First-principles data

| Compound | System | Theory | Remark | Standard reduction potential E° versus the standard hydrogen electrode [V] |
|---|---|---|---|---|
| aqueous half-reaction [Co(HO2)(H2O2)(O2)(H2O)3] + e⁻ ⇌ [Co(HO2)3(H2O)3]⁻ | ligand, in any protonation state: peroxide | PBE0-D3(BJ)/SMD//B3LYP-D4 with 12 explicit outer waters | the method's mean absolute error on like measurements is 0.19 V; a ligand is largely a radical, so the oxidation state is only formal | 0.71 |